First-principles data

crystal & symmetry & case & theory & PE at 437.37 fs, referenced to the perfect lattice [eV] & PE at 651.29 fs, referenced to the perfect lattice [eV] \\
\hline
InP & F$\bar{4}$3m & primary knock-on phosphorus atom, one simulation of a primary knock-on atom with 4 bonds to indium, 0 K cell of 144 atoms, launched with 10.9 eV roughly 3° off [100] and 52° from head-on toward a bonded neighbor, launch line passing 1.9 Å from the indium atom 4.5 Å ahead & r2SCAN molecular dynamics & 7.88 & 7.90 \\